crystal, space group, method, remark, result, measured
Hg1 Mg4 S4 Se2 Zn1, Cm, PET-OMAD-S (machine-learned potential), -, G_H 16.56 GPa; aggregate Young's modulus Y (VRH) 45.16 GPa; maximum phonon frequency at Γ (simulation cell) 353.1 1/cm; mixing energy relative to HgZn5S4Se2 and HgMg5S4Se2 in the Cm structure 10.46 meV per atom; Poisson's ratio (Voigt–Reuss–Hill average) 0.363; aggregate compressional wave velocity V_P 4.488 km s⁻¹, -
As1 Bi6 Cl2 O8 P1 Sb2, P1, MACE-MPA-0 (machine-learned potential), -, G_H 15.97 GPa; aggregate Young's modulus Y (VRH) 39.61 GPa; maximum phonon frequency at Γ (simulation cell) 550.5 1/cm; mixing energy relative to Bi3SbPO4Cl and Bi3SbAsO4Cl in the Cm structure -3.695 meV per atom, -
Au1 Cu1 Sb1, Pmm2, PET-OMat-S (machine-learned potential), -, G_H 15.10 GPa; aggregate Young's modulus Y (VRH) 42.94 GPa, -
ordered Ba0.5Sr0.5Zr0.5Ti0.5O3, F-43m, PBEsol, -, G_H 99.66 GPa; aggregate Young's modulus Y (VRH) 250.9 GPa; maximum phonon frequency at Γ (simulation cell) 808.0 1/cm; Poisson's ratio (Voigt–Reuss–Hill average) 0.259; aggregate compressional wave velocity V_P 7.286 km s⁻¹; v_t (polycrystal) 4.155 km s⁻¹, -
Hf1 Pt2 Se5 Te1, Cm, PBEsol, -, G_H 18.68 GPa; aggregate Young's modulus Y (VRH) 46.92 GPa; Poisson's ratio (Voigt–Reuss–Hill average) 0.256; aggregate compressional wave velocity V_P 2.564 km s⁻¹; v_t (polycrystal) 1.469 km s⁻¹; Θ_D (elastic) 170.2 K, -
ordered Si0.75Ge0.25C, Pm-3m, PBE, -, G_H 157.1 GPa; aggregate Young's modulus Y (VRH) 378.7 GPa; mixing energy relative to GeC and SiC in the Fm-3m structure 64.90 meV per atom, -
Hf3 Mo1 N4, Pmn21, PET-OMat-S (machine-learned potential), -, G_H 169.6 GPa; aggregate Young's modulus Y (VRH) 420.1 GPa; maximum phonon frequency at Γ (simulation cell) 584.1 1/cm; Poisson's ratio (Voigt–Reuss–Hill average) 0.238; aggregate compressional wave velocity V_P 6.282 km s⁻¹; v_t (polycrystal) 3.681 km s⁻¹, -
thortveitite-type Cd2V2O7, -, r2SCAN, -, G_H 30.25 GPa; aggregate Young's modulus Y (VRH) 82.06 GPa; Poisson's ratio (Voigt–Reuss–Hill average) 0.356; aggregate compressional wave velocity V_P 5.395 km s⁻¹; v_t (polycrystal) 2.548 km s⁻¹; Θ_D (elastic) 352.4 K, -
Bi1 Sb2 Sc1 Se2 Te4, Pm, SevenNet-0 (machine-learned potential), -, G_H 5.71 GPa; aggregate Young's modulus Y (VRH) 14.86 GPa; maximum phonon frequency at Γ (simulation cell) 189.4 1/cm; mixing energy relative to BiSb3Se2Te4 and BiSc3Se2Te4 in the P1 structure 3.900 meV per atom, -
C1 Hf2 N3 Ti2, R-3m, PET-OMat-S (machine-learned potential), -, G_H 156.7 GPa; aggregate Young's modulus Y (VRH) 388.1 GPa; elastic stiffness constant C11 451.0 GPa; elastic stiffness constant C12 134.0 GPa; elastic stiffness constant C13 156.6 GPa; elastic stiffness constant C33 427.1 GPa, -
AgCu, R-3m, EAM (force field), -, G_H 34.32 GPa; aggregate Young's modulus Y (VRH) 93.61 GPa; elastic stiffness constant C11 175.0 GPa; elastic stiffness constant C12 88.96 GPa; elastic stiffness constant C13 80.75 GPa; elastic stiffness constant C33 179.3 GPa, -
rock-salt NaF, Fm-3m, PW91, -, G_H 30.98 GPa; aggregate Young's modulus Y (VRH) 76.48 GPa; elastic stiffness constant C11 98.09 GPa; elastic stiffness constant C12 22.93 GPa; elastic stiffness constant C44 27.22 GPa; Poisson's ratio (Voigt–Reuss–Hill average) 0.234, "shear modulus = 30.7 GPa, Young's modulus = 77 GPa (polycrystal, 298 K), C11 = 97 GPa (295 K), C12 = 24 GPa (single crystal, 298 K, adiabatic), C44 = 28.1 GPa (cubic, single crystal, 298 K), Poisson's ratio = 0.233 (298 K, adiabatic, Hill average of single-crystal elastic constants, ultrasonic)"
Al1 Li1 O2, P4/mmm, MACE-MPA-0 (machine-learned potential), -, G_H 156.9 GPa; aggregate Young's modulus Y (VRH) 368.4 GPa; elastic stiffness constant C11 372.8 GPa; elastic stiffness constant C12 27.98 GPa; elastic stiffness constant C13 95.58 GPa; elastic stiffness constant C33 571.3 GPa, -
Al2 B2 Ga1 P5, R3m, PET-MAD-S 1.6 (machine-learned potential), -, G_H 67.37 GPa; aggregate Young's modulus Y (VRH) 165.0 GPa; elastic stiffness constant C11 183.6 GPa; elastic stiffness constant C12 48.66 GPa; elastic stiffness constant C13 47.74 GPa; elastic stiffness constant C33 252.0 GPa, -
C2 Si1 Ti1, P63mc, PET-OMAD-S (machine-learned potential), -, G_H 78.54 GPa; aggregate Young's modulus Y (VRH) 205.6 GPa; elastic stiffness constant C11 318.7 GPa; elastic stiffness constant C12 114.1 GPa; elastic stiffness constant C13 103.2 GPa; elastic stiffness constant C33 336.9 GPa, -
BaSr2PbO, P4/mmm, PBE+D3(BJ), doubtful, G_H 28.24 GPa; aggregate Young's modulus Y (VRH) 68.81 GPa; Poisson's ratio (Voigt–Reuss–Hill average) 0.218; aggregate compressional wave velocity V_P 3.632 km s⁻¹; v_t (polycrystal) 2.180 km s⁻¹; Θ_D (elastic) 231.2 K, -
In3Al3As2PBi3, Cm, r²SCAN+rVV10, -, G_H 26.30 GPa; aggregate Young's modulus Y (VRH) 67.79 GPa; maximum phonon frequency at Γ (simulation cell) 401.5 1/cm; mixing energy relative to InAlAsBi and InAlPBi in the R3m structure -0.305 meV per atom; Poisson's ratio (Voigt–Reuss–Hill average) 0.288; aggregate compressional wave velocity V_P 3.903 km s⁻¹, -
ordered Ga0.8Al0.2As, R3m, PET-OMat-S (machine-learned potential), -, "G_H 38.85 GPa; aggregate Young's modulus Y (VRH) 96.05 GPa; Poisson's ratio (Voigt–Reuss–Hill average) 0.236; theoretical Vickers hardness (H_v, empirical model) 5.866 GPa; aggregate compressional wave velocity V_P 4.864 km s⁻¹; v_t (polycrystal) 2.858 km s⁻¹", -
FeCoNi2, Pmm2, MEAM (force field), -, G_H 79.39 GPa; aggregate Young's modulus Y (VRH) 209.9 GPa; Poisson's ratio (Voigt–Reuss–Hill average) 0.322; aggregate compressional wave velocity V_P 5.947 km s⁻¹; v_t (polycrystal) 3.046 km s⁻¹; Θ_D (elastic) 453.2 K, -
ordered Sb2Se1.5Te1.5, C2/m, PET-OMat-S (machine-learned potential), -, G_H 9.67 GPa; aggregate Young's modulus Y (VRH) 23.46 GPa; Poisson's ratio (Voigt–Reuss–Hill average) 0.213; aggregate compressional wave velocity V_P 2.162 km s⁻¹; v_t (polycrystal) 1.306 km s⁻¹; Θ_D (elastic) 134.8 K, -
ordered Sc0.25In0.25Al0.5N, Pm, MACE-MPA-0+D3(BJ) (machine-learned potential), -, G_H 68.15 GPa; aggregate Young's modulus Y (VRH) 178.3 GPa; maximum phonon frequency at Γ (simulation cell) 693.5 1/cm; mixing energy relative to InAlN2 and ScAlN2 in the Pmn21 structure 15.17 meV per atom, -
As1 Ta1, I41md, r²SCAN+D3(BJ), -, G_H 111.9 GPa; aggregate Young's modulus Y (VRH) 281.7 GPa; elastic stiffness constant C11 337.7 GPa; elastic stiffness constant C12 153.5 GPa; elastic stiffness constant C13 123.9 GPa; elastic stiffness constant C33 282.9 GPa, -
LiSbTe2, P-3m1, PET-MAD-S 1.6 (machine-learned potential), -, G_H 17.03 GPa; aggregate Young's modulus Y (VRH) 42.88 GPa; elastic stiffness constant C11 54.91 GPa; elastic stiffness constant C12 18.11 GPa; elastic stiffness constant C13 19.05 GPa; elastic stiffness constant C33 45.60 GPa, -
Ba1 Ca2 O1 Pb1, P4/mmm, PBE, -, G_H 29.60 GPa; aggregate Young's modulus Y (VRH) 72.29 GPa, -